formula  symmetry  method  result
BaIrZn3  Imma  r2SCAN meta-GGA  absorption of a small sphere in water (400 to 700 nm) 17 μm²/μm³; absorption of a small sphere in water (700 to 1350 nm) 11 μm²/μm³
H1 In1 O2  P213  r2SCAN meta-GGA  gap slope with pressure 46.6 meV/GPa; calculated gap slope with log volume -7.24 eV; calculated least direct gap slope with log volume -6.49 eV; hydrostatic bulk modulus 155 GPa
Sm3MnAlS7 (samarium manganese aluminum sulfide)  P63  r2SCAN meta-GGA  distance to the next valence band of its spin 0.00 eV
P3 Se1 Te3 Y8  R-3m  r2SCAN+rVV10  interband ε2 (3 eV) 6.0; interband ε2 (5 eV) 8.5